Simulation summary

one CO molecule on free-standing graphene with a ten-atom hole (two fused rings) whose 8 rim atoms each carry one H by RPBE-D3(0) on r2SCAN+rVV10 geometries (remark: r2SCAN+rVV10 missed its lab check on the few such cases measured) -> Ead at the equilibrium physisorption distance (negative means bound) -0.160 eV
AlMe3 adsorbed on bare monoclinic HfO2(001), undissociated, 0.95 molecules/nm² by rev-vdW-DF2//r2SCAN+rVV10 (remark: not checked against measurements; the surface is metastable, as it has a lower form; at best metastable, as a reacted form is lower in r2SCAN+rVV10) -> adsorption energy referenced to half a gas-phase Al2Me6 dimer -1.54 eV
AlMe3 adsorbed on fluorinated α-Al2O3(0001), with 5.1 terminal F and 5.1 bridging F per nm², coverage 0.73 per nm², intact by rev-vdW-DF2//r2SCAN+rVV10 (remark: not checked against measurements; partly dissociated, with a bond stretched by over 18%; at best metastable, as a reacted form is lower in r2SCAN+rVV10) -> adsorption energy referenced to half a gas-phase Al2Me6 dimer -1.04 eV
one Ne atom on free-standing monolayer h-BN with a single N vacancy, the relaxed defect's two sides differ, and one is called the upper by RPBE-D3(0) on r2SCAN+rVV10 geometries (remark: r2SCAN+rVV10 missed its lab check on the few such cases measured) -> adsorption energy (in its physisorption well on the upper side, negative if bound) -0.036 eV
adsorbed P atom on IrAl(110) with mixed Al–Ir termination, phosphorus in the energetically favored site, area density 2.0 nm⁻² by rev-vdW-DF2 (remark: this method missed its lab check on pure metals) -> energy change on dissociating gaseous PH3 into one P adatom and 3/2 H2(g) (negative if energy is released) -1.11 eV
clean AlN(10-10), reaction AlCH3(g) → AlCH3* (adsorption of a growth species), 1.23 nm² cell by ωB97M-V//r2SCAN+rVV10 (remark: not checked against measurements) -> adsorption energy Ead (more negative means stronger binding) -2.67 eV
atomic O on the Ru/Si-terminated CsCl-type RuSi(110) surface, oxygen in the energetically favored site, area density 1.4 nm⁻² by r2SCAN+rVV10 on rescaled rev-vdW-DF2 geometries (remark: the same calculation in rev-vdW-DF2 missed its lab check on pure metals) -> energy of adsorption per O atom from H2O gas with release of H2 gas (negative for an exothermic process) -0.27 eV
AlCl3/α-quartz SiO2(0001), geminal silanol density 9.7 nm⁻², undissociated, 0.70 molecules/nm² by ωB97M-V//r2SCAN+rVV10 (remark: the same calculation in r2SCAN+rVV10 missed its lab check) -> E_ads (vs. ½ Al2Cl6) -0.95 eV